Calculated properties

SrPd2Al2 (I4/mmm) was studied in PBEsol, where its density equals 5.86 g/cm³, its energy above competing phases equals 74 meV/atom and its states at Fermi level equals 0.54 per eV per atom.